DFT results

## Ag2SnSSe2 [Cmc21]
PBEsol results
lowest optical-branch frequency at the BZ center (negative for an imaginary mode): 25.93 cm⁻¹
Tr(κL)/3 at 300 K: 0.611 W m-1 K-1
directionally averaged lattice thermal conductivity at 300 K without isotope scattering: 0.612 W m-1 K-1

## EuLaPt2Zn2 [P-3m1]
HSE06 results
remark: without LO-TO splitting
ω_max(Γ): 187 cm⁻¹

## CoPtBr6 [R-3]
PET-OMat-S (machine-learned potential) results
remark: without LO-TO splitting
ω_max(Γ): 207 cm⁻¹

## CsRbGeCl4 [I4mm], +2% uniaxial strain along [110]
PET-MAD-S 1.6 (machine-learned potential) results
lowest optical-branch frequency at the BZ center (negative for an imaginary mode): -115.9 cm⁻¹